DFT results

trigonal ordered K1.5Na0.5FeO4 in P-3m1
functional: r²SCAN+U
crystal density: 2.92 g cm⁻³
energy above the convex hull of competing phases: 87 meV atom⁻¹

cubic Ba2AuBi in Fm-3m
functional: r²SCAN
crystal density: 7.76 g cm⁻³
energy above the convex hull of competing phases: 25 meV atom⁻¹
crystal binding energy relative to isolated atoms: 3.47 eV atom⁻¹

MoAs2 in C2/m
functional: GGA-PBE
crystal density: 7.91 g cm⁻³
energy above the convex hull of competing phases: -25 meV atom⁻¹
crystal binding energy relative to isolated atoms: 4.33 eV atom⁻¹
total density of states (TDOS) at E_F: 0.37 per eV per atom

monoclinic Fe2VS4 in Pc
functional: r²SCAN+rVV10
crystal density: 4.19 g cm⁻³
energy above the convex hull of competing phases: 57 meV atom⁻¹
crystal binding energy relative to isolated atoms: 4.62 eV atom⁻¹

tetragonal ZnBe2Pd2S5 in I-4m2
functional: r²SCAN
crystal density: 4.42 g cm⁻³
energy above the convex hull of competing phases: 29 meV atom⁻¹
crystal binding energy relative to isolated atoms: 4.05 eV atom⁻¹

monoclinic ScVO3 in Cc
functional: r²SCAN
crystal density: 4.43 g cm⁻³
crystal binding energy relative to isolated atoms: 6.66 eV atom⁻¹

tetragonal LiCoO2 in I-42d
functional: r²SCAN
crystal density: 3.82 g cm⁻³
energy above the convex hull of competing phases: 191 meV atom⁻¹
crystal binding energy relative to isolated atoms: 4.56 eV atom⁻¹
lab value: LiCoO2 (α-NaFeO2 type, R-3m): density 5.1 g/cm³ (theoretical (X-ray) density)

cubic La6GaBr7 in Fm-3m
functional: r²SCAN+U
crystal density: 5.17 g cm⁻³
total density of states (TDOS) at E_F: 0.469 per eV per atom